Calculated properties

At the r2SCAN level, YPtSn [P-62m] shows a mean atoms-in-molecules (AIM) charge on Y of 1.75 e, a mean atoms-in-molecules (AIM) charge on Pt of -1.79 e and a mean atoms-in-molecules (AIM) charge on Sn of 0.04 e.
At the r2SCAN+rVV10 level, MgAsS3 [C2/m] shows a conduction-band effective mass along a of 0.46 mₑ, an electron m* (∥ b) of 0.46 mₑ and a conduction-band effective mass normal to the (001) plane of 5.7 mₑ.
According to HSE06, Tl3RuCl7 [Cm] has a calculated energy band gap of 1.46 eV.
At the r2SCAN level, Nb6Mo3Mn [P21/m] shows a mean atoms-in-molecules (AIM) charge on Nb of 0.38 e, a mean atoms-in-molecules (AIM) charge on Mo of -0.63 e and a mean atoms-in-molecules (AIM) charge on Mn of -0.38 e.